Computed values

BaSrTc2O6 in P4/mmm by hybrid DFT (HSE06) → enthalpy of formation -2.27 eV atom⁻¹
Mg₂FeCo₃ in P6₃/mmc by DFT (PBE) → enthalpy of formation -0.02 eV atom⁻¹
LaScF₆ in Fm3̄m by DFT (r2SCAN) → enthalpy of formation -4.28 eV atom⁻¹
Rb₂InCrCl₆ in P2₁/c by r2SCAN+U → enthalpy of formation -1.68 eV atom⁻¹
Mn₄Ni₃Cu₃Be₂ in P6̄m2 by DFT (r2SCAN) → enthalpy of formation -0.18 eV atom⁻¹
Na₂LiBO₃ in P2₁/m by DFT (r2SCAN) → enthalpy of formation -2.22 eV atom⁻¹
Ti₆BiSb in Pmna by DFT (PBE) → enthalpy of formation -0.26 eV atom⁻¹
SrPtO3 in Cmcm by DFT (r2SCAN) → enthalpy of formation -1.72 eV atom⁻¹
K₂CuP in Cmcm by HSEsol → enthalpy of formation -0.39 eV atom⁻¹
La₃Te₂I₂ in R3̄m by r2SCAN+rVV10 → enthalpy of formation -1.75 eV atom⁻¹
KMn4NCl6 in Pma2 by r2SCAN+U → enthalpy of formation -1.45 eV atom⁻¹
EuH2B2O5 in P31m by DFT (r2SCAN) → enthalpy of formation -2.13 eV atom⁻¹
Mg₃MnTe₄ in Amm2 by r2SCAN+rVV10 → enthalpy of formation -0.86 eV atom⁻¹
ZrNbCo4 in F-43m by DFT (PBEsol) → enthalpy of formation -0.26 eV atom⁻¹
LaNi₂H₇ in Amm2 by DFT (r2SCAN) → enthalpy of formation -0.34 eV atom⁻¹
ScCr₂Te₄ in C2/m by DFT (PBE) → enthalpy of formation -0.51 eV atom⁻¹
KScTe₂ in R3̄m by DFT (PBE) → enthalpy of formation -1.26 eV atom⁻¹
LaAuGa in P6̄m2 by DFT (r2SCAN) → enthalpy of formation -0.87 eV atom⁻¹
LaZnSn in P6̄m2 by DFT (r2SCAN) → enthalpy of formation -0.72 eV atom⁻¹
Li₄Rh₂ZnPb in I4̄2d by DFT (r2SCAN) → enthalpy of formation -0.32 eV atom⁻¹
Mo₂ReB₂ in P4/mbm by DFT (PBE) → enthalpy of formation -0.33 eV atom⁻¹
silver tin diselenide (AgSnSe₂) in I4₁/amd by HSEsol → enthalpy of formation -0.31 eV atom⁻¹; vs experiment: AgSnSe2 (Fm-3m): formation enthalpy = -148 kJ/mol, or -0.383 eV/atom (298 K, EMF)
TiSiAs in I4/mmm by DFT (r2SCAN) → enthalpy of formation -0.58 eV atom⁻¹
TiCuGeAs in P4/nmm by r2SCAN+rVV10 → enthalpy of formation -0.48 eV atom⁻¹
TiIBr₂ in Cmcm by r2SCAN+U+rVV10 → enthalpy of formation -1.22 eV atom⁻¹
La2Au2InBi in Pmc21 by DFT (PBE) → enthalpy of formation -0.80 eV atom⁻¹
Li₂CeSi₂ in I4/mmm by DFT (PBE) → enthalpy of formation -0.46 eV atom⁻¹
Mg₅B₆O₁₄ in C2/c by PBE0 → enthalpy of formation -2.69 eV atom⁻¹
KLuHf2O6 in P21/m by DFT (PBE) → enthalpy of formation -3.15 eV atom⁻¹
GdTiSi in P4/nmm by DFT (r2SCAN) → enthalpy of formation -0.71 eV atom⁻¹
K₁₁LiMn₄O₁₆ in I4̄2m by r2SCAN+U → enthalpy of formation -1.83 eV atom⁻¹
NaFe₂O₃ in Cm by r2SCAN+U → enthalpy of formation -1.63 eV atom⁻¹